Calculated properties

harmonic transition-state theory on RPBE//rev-vdW-DF2 predicts that the reaction CH3N* → CH2N* + H* on Si-terminated ZrSi2(021) (axes c < a < b) has a log10 of the forward rate constant in s⁻¹ (200 °C) of 3.4, a log10 of the forward rate constant in s⁻¹ (300 °C) of 5.0, a log10 of the forward rate constant in s⁻¹ (400 °C) of 6.1 and a log10 of the backward rate constant in s⁻¹ (300 °C, per site at unit coverages) of 7.5.

harmonic transition-state theory on optB88-vdW//rev-vdW-DF2 gives the splitting of an adsorbed H2 molecule into 2 H adatoms on Ru(10-11) (remark: the same calculation in rev-vdW-DF2 missed its lab check on barriers; it probably has a faster way to split) a log10 of the forward rate constant in s⁻¹ (200 °C) of 12.9, a log10 of the forward rate constant in s⁻¹ (300 °C) of 12.9, a log10 of the forward rate constant in s⁻¹ (400 °C) of 12.9, a log10 of the backward rate constant in s⁻¹ (300 °C, per site at unit coverages) of 7.1 and a log10 of the reaction probability per collision from the gas (300 °C) of 0.0.

harmonic transition-state theory on RPBE//rev-vdW-DF2 gives the elementary step BHF2* + * → BF2* + H* on Mo(110) a log10 of the forward rate constant in s⁻¹ (200 °C) of 13.0, a log10 of the forward rate constant in s⁻¹ (300 °C) of 13.1, a log10 of the forward rate constant in s⁻¹ (400 °C) of 13.1, a log10 of the backward rate constant in s⁻¹ (300 °C, per site at unit coverages) of 10.9 and a log10 of the reaction probability per collision from the gas (300 °C) of -0.1.

harmonic transition-state theory on optB88-vdW//rev-vdW-DF2 gives dissociation of adsorbed C2H4 into 2 adsorbed CH2 on Rh(211) (remark: the same calculation in rev-vdW-DF2 missed its lab check on barriers) a log10 of the forward rate constant in s⁻¹ (200 °C) of 1.6, a log10 of the forward rate constant in s⁻¹ (300 °C) of 3.6, a log10 of the forward rate constant in s⁻¹ (400 °C) of 5.1, a log10 of the backward rate constant in s⁻¹ (300 °C, per site at unit coverages) of 4.9 and a log10 of the reaction probability per collision from the gas (300 °C) of -0.1.

harmonic transition-state theory on RPBE//rev-vdW-DF2 predicts that *CH2CH + *O → *C2H2 + *OH on Ir(111) has a log10 of the forward rate constant in s⁻¹ (200 °C, per site at unit coverages) of 1.0, a log10 of the forward rate constant in s⁻¹ (300 °C, per site at unit coverages) of 3.2, a log10 of the forward rate constant in s⁻¹ (400 °C, per site at unit coverages) of 4.8 and a log10 of the backward rate constant in s⁻¹ (300 °C, per site at unit coverages) of 2.2.

harmonic transition-state theory on r2SCAN+rVV10//rev-vdW-DF2 gives the reaction CCHCHC* → 2 CHC* on Al/Ir-terminated IrAl(110) (remark: the same calculation in rev-vdW-DF2 missed its lab check on barriers) a log10 of the forward rate constant in s⁻¹ (200 °C) of -5.0, a log10 of the forward rate constant in s⁻¹ (300 °C) of -1.7, a log10 of the forward rate constant in s⁻¹ (400 °C) of 0.6 and a log10 of the backward rate constant in s⁻¹ (300 °C, per site at unit coverages) of 0.5.

harmonic transition-state theory on optB88-vdW//rev-vdW-DF2 predicts that the reaction MoNI* → MoI* + N* on Mo/N-terminated β-Mo2N(001) (remark: the same calculation in rev-vdW-DF2 missed its lab check on barriers; the barrier may be far too high, as the path may not begin at the reactant's lowest pose) has a log10 of the forward rate constant in s⁻¹ (200 °C) of 0.1, a log10 of the forward rate constant in s⁻¹ (300 °C) of 2.4, a log10 of the forward rate constant in s⁻¹ (400 °C) of 3.9 and a log10 of the backward rate constant in s⁻¹ (300 °C, per site at unit coverages) of 6.5.

harmonic transition-state theory on rev-vdW-DF2 gives the reaction Ti(N(CH3)2)2Cl2* + Al* → Ti(N(CH3)2)2Cl* + AlCl* on Al-terminated Al3Ti(110) (remark: this method missed its lab check on barriers; a lower path, on which other bonds change too, may exist) a log10 of the forward rate constant in s⁻¹ (200 °C, per site at unit coverages) of 3.0, a log10 of the forward rate constant in s⁻¹ (300 °C, per site at unit coverages) of 4.8, a log10 of the forward rate constant in s⁻¹ (400 °C, per site at unit coverages) of 6.1 and a log10 of the backward rate constant in s⁻¹ (300 °C, per site at unit coverages) of 1.6.

harmonic transition-state theory on rev-vdW-DF2 gives the reaction Ru(CH3NC(CH3)NCH2)(Me-amd)(CO)2* → Ru(Me-amd)(CO)2* + CH3NC(CH3)NCH2* on Al-terminated RuAl(100) (Me-amd: N,N'-dimethylacetamidinate) (remark: this method missed its lab check on barriers) a log10 of the forward rate constant in s⁻¹ (200 °C) of 11.9, a log10 of the forward rate constant in s⁻¹ (300 °C) of 12.1, a log10 of the forward rate constant in s⁻¹ (400 °C) of 12.3 and a log10 of the backward rate constant in s⁻¹ (300 °C, per site at unit coverages) of 0.6.

harmonic transition-state theory on rev-vdW-DF2 predicts that the reaction TiCpCl3* + Al* → TiCpCl2* + AlCl* on Al-terminated γ-TiAl(110) (remark: this method missed its lab check on barriers) has a log10 of the forward rate constant in s⁻¹ (200 °C, per site at unit coverages) of 10.2, a log10 of the forward rate constant in s⁻¹ (300 °C, per site at unit coverages) of 10.6, a log10 of the forward rate constant in s⁻¹ (400 °C, per site at unit coverages) of 10.9 and a log10 of the backward rate constant in s⁻¹ (300 °C, per site at unit coverages) of -3.3.

harmonic transition-state theory on rev-vdW-DF2 predicts that the conversion of adsorbed AlH3Cl and adsorbed CoCl into adsorbed AlH2Cl and adsorbed CoHCl on Al/Co-terminated CoAl(110) (remark: this method missed its lab check on barriers; the program warned about an electronic state) has a log10 of the forward rate constant in s⁻¹ (200 °C, per site at unit coverages) of -1.6, a log10 of the forward rate constant in s⁻¹ (300 °C, per site at unit coverages) of 1.0, a log10 of the forward rate constant in s⁻¹ (400 °C, per site at unit coverages) of 2.8 and a log10 of the backward rate constant in s⁻¹ (300 °C, per site at unit coverages) of -4.5.

harmonic transition-state theory on rev-vdW-DF2 gives the reaction Al(dmap)I2* → Al(dmap)I* + I* on Al/Ni-terminated NiAl(110) (dmap: 1-dimethylamino-2-propoxide) (remark: this method missed its lab check on barriers; a bond is so stretched that an adsorbate may be little more than its pieces; the barrier may be far too high, as the path may not begin at the reactant's lowest pose; the path may not begin at the reactant's pose; no saddle was found on the path) a log10 of the forward rate constant in s⁻¹ (200 °C) of 5.5, a log10 of the forward rate constant in s⁻¹ (300 °C) of 6.9 and a log10 of the forward rate constant in s⁻¹ (400 °C) of 7.9.